Calculated properties

Calculations on CH₃CCC(CH₃)O* → CH₃CCCCH₃* + O* on Mo(110) with RPBE//rev-vdW-DF2 yield a barrier height from the adsorbed reactant to the transition state of 0.24 eV and an ETS relative to the gas-phase reactant of -3.06 eV.

With rev-vdW-DF2, we obtain for the reaction RhO(cod)* → Rh(cod)* + O* on Rh(111) (cod: 1,5-cyclooctadiene) (remark: this method missed its lab check) a barrier height from the adsorbed reactant to the transition state of 0.11 eV.

Calculations on SiOH* → OH* + Si* on Ru(101̄5) with rev-vdW-DF2 (remark: this method missed its lab check) yield a barrier height from the adsorbed reactant to the transition state of 0.96 eV.

With r²SCAN+rVV10//rev-vdW-DF2, we obtain for CH₃CNCH₃* dissociation to CH₃CNCH₂* + H* on the RhAl(110) surface exposing both Al and Rh (remark: the same calculation in rev-vdW-DF2 missed its lab check) a barrier height from the adsorbed reactant to the transition state of 1.33 eV.